DFT results

BeHg2Zn2Se5 [I-4m2] (+2.4% uniaxial strain along [100]) was studied in DFT (r2SCAN), where its frequency of the lowest Γ-point optical mode (negative values denote imaginary frequencies) equals 22.48 cm^-1.

trigonal Sn4SSe7 [P3m1, No. 156] (at the lattice parameters of Pt4SSe7) was studied in r²SCAN+D3(BJ), where its frequency of the lowest Γ-point optical mode (negative values denote imaginary frequencies) equals 35.61 cm^-1.

Within PET-MAD-S 1.6+D3(BJ) (machine-learned potential), hexagonal ZnMoN2 [P63/mmc, No. 194] (+1.5% isotropic strain within the (10-10) plane) is found to have a frequency of the lowest Γ-point optical mode (negative values denote imaginary frequencies) of 69.46 cm^-1.

trigonal Sc3In2GaN6 [P-3m1, No. 164] was studied in PET-OMAD-S (machine-learned potential), where its frequency of the lowest Γ-point optical mode (negative values denote imaginary frequencies) equals 66.98 cm^-1, its lattice thermal conductivity (κxx + κyy + κzz)/3 at room temperature equals 7.252 W m⁻¹ K⁻¹, its in-plane (⊥ c) lattice thermal conductivity at room temperature equals 7.888 W m⁻¹ K⁻¹, its lattice thermal conductivity parallel to c (300 K) equals 5.980 W m⁻¹ K⁻¹ and its average lattice thermal conductivity of the isotopically pure crystal at room temperature equals 7.267 W m⁻¹ K⁻¹.